Computed values

We ran HSE06-D3(BJ)//r2SCAN+rVV10 on the etch step *HfBr + HBr(g) → *HfBr-Br + H (on 1 O) (HBr splitting its H-Br bond; once the site has reacted with 1 HBr) on bare amorphous HfO2 (1.19 nm² cell) (remark: not checked against measurements; one patch of a glass that a learned potential made; other bonds change too) and found that its energy of the same dissociation (from the separated reactants to its lowest product found, which may be bonded otherwise than in the equation) is -0.63 eV.
We ran HSE06-D3(BJ)//r2SCAN+rVV10 on the etch step *PH + HCl(g) → Cl (on 1 In) + *PH-H (HCl splitting its H-Cl bond; once the site has reacted with 1 HCl) on bare (110)-oriented InP substrate (lateral cell size: 1.47 nm²) (remark: not checked against measurements; other bonds change too) and found that its energy of the same dissociation (from the separated reactants to its lowest product found, which may be bonded otherwise than in the equation) is -0.64 eV.
We ran r2SCAN+rVV10 on the etch step *AsH + HF(g) → F (on 1 In) + *AsH-H (HF splitting its H-F bond; once the site has reacted with 1 HF) on bare (110)-oriented InAs substrate (lateral cell size: 1.57 nm²) (remark: not checked against measurements; other bonds change too) and found that its energy of the same dissociation (from the separated reactants to its lowest product found, which may be bonded otherwise than in the equation) is -0.65 eV.